DFT results

With r2SCAN, we obtain for NaMgH$_3$(010) in Pnma a surface energy σ of 0.51 J/m².